tetragonal Sr$_4$Sb$_4$I$_3$ (space group #139)
functional: optB86b-vdW
density: 5.34 g/cm³
energy above competing phases: 102 meV/atom
states at Fermi level: 0.24 per eV per atom

Mg3O (space group P63/mmc)
functional: PBE
density: 2.30 g/cm³
energy above competing phases: 202 meV/atom
cohesive energy: 3.04 eV/atom
states at Fermi level: 0.25 per eV per atom

tetragonal TlCuMnSe$_2$ (space group #119)
functional: r2SCAN
density: 6.98 g/cm³
energy above competing phases: -16 meV/atom
cohesive energy: 3.45 eV/atom

trigonal HgGeTeO$_6$ (space group #149)
functional: r2SCAN
density: 7.40 g/cm³
energy above competing phases: -18 meV/atom
cohesive energy: 3.80 eV/atom

BaSmCuFeO5 (space group P4mm)
functional: r2SCAN
density: 6.89 g/cm³
energy above competing phases: -28 meV/atom

monoclinic Cs$_3$K$_2$ThP$_3$ (space group #12)
functional: r2SCAN
density: 3.73 g/cm³
energy above competing phases: -31 meV/atom
cohesive energy: 2.91 eV/atom

orthorhombic Si$_5$H$_4$ (space group #74)
functional: r²SCAN+rVV10
density: 1.72 g/cm³
energy above competing phases: 39 meV/atom
cohesive energy: 3.68 eV/atom

orthorhombic Cd$_2$OCl$_2$ (space group #70)
functional: r²SCAN+rVV10
density: 5.04 g/cm³
cohesive energy: 2.94 eV/atom

monoclinic Ba$_2$AcNb$_7$O$_{17}$ (space group #10)
functional: r2SCAN
density: 6.39 g/cm³
energy above competing phases: 46 meV/atom
cohesive energy: 6.74 eV/atom
states at Fermi level: 0.15 per eV per atom

rhombohedral CaAgF$_3$ (space group #148)
functional: r²SCAN+rVV10
density: 4.64 g/cm³
energy above competing phases: 107 meV/atom
cohesive energy: 4.54 eV/atom

trigonal K$_2$Al$_2$Sb$_2$O$_7$ (space group #164)
functional: r2SCAN
density: 3.64 g/cm³
energy above competing phases: -44 meV/atom
cohesive energy: 4.94 eV/atom

tetragonal ZnPt(CN)$_4$ (space group #119)
functional: r2SCAN
density: 3.33 g/cm³
energy above competing phases: 242 meV/atom
cohesive energy: 5.57 eV/atom

chalcopyrite BeSiAs$_2$
functional: r2SCAN
density: 4.10 g/cm³

Na2ThF6 (space group P321)
functional: r2SCAN
density: 5.54 g/cm³
energy above competing phases: -34 meV/atom
cohesive energy: 5.32 eV/atom

trigonal Cs$_3$V$_5$O$_{14}$ (space group #157)
functional: r2SCAN
density: 3.81 g/cm³
energy above competing phases: -9 meV/atom
cohesive energy: 5.52 eV/atom

tetragonal LiBe$_2$AlS$_4$ (space group #82)
functional: r2SCAN
density: 2.24 g/cm³
energy above competing phases: 43 meV/atom

cubic InS (space group #225)
functional: PBEsol
density: 5.60 g/cm³
states at Fermi level: 0.52 per eV per atom
measured: InS (orthorhombic, Pnnm): density = 5.2 g/cm³ (298 K)

orthorhombic Rb$_2$CuInH$_4$ (space group #38)
functional: r2SCAN
density: 3.37 g/cm³
energy above competing phases: 256 meV/atom
cohesive energy: 2.10 eV/atom
states at Fermi level: 0.17 per eV per atom

La2IrAs (space group Fm-3m)
functional: r²SCAN+rVV10
density: 9.31 g/cm³
cohesive energy: 5.72 eV/atom
states at Fermi level: 0.009 per eV per atom

cubic ScMgPtIn (space group #216)
functional: PBEsol
density: 8.80 g/cm³
states at Fermi level: 0.16 per eV per atom

hexagonal LiSrSb (space group #187)
functional: r²SCAN+rVV10
density: 4.21 g/cm³
cohesive energy: 3.15 eV/atom

tetragonal Sr$_3$RhSi (space group #129)
functional: PBEsol
density: 3.81 g/cm³
states at Fermi level: 0.59 per eV per atom

orthorhombic InTa$_2$S$_4$ (space group #25)
functional: r²SCAN+rVV10
density: 6.68 g/cm³
energy above competing phases: 27 meV/atom
cohesive energy: 5.61 eV/atom
states at Fermi level: 0.34 per eV per atom

rhombohedral Rb$_2$Sr$_2$W$_3$O$_{12}$ (space group #148)
functional: r2SCAN
density: 7.27 g/cm³
energy above competing phases: 132 meV/atom
cohesive energy: 5.88 eV/atom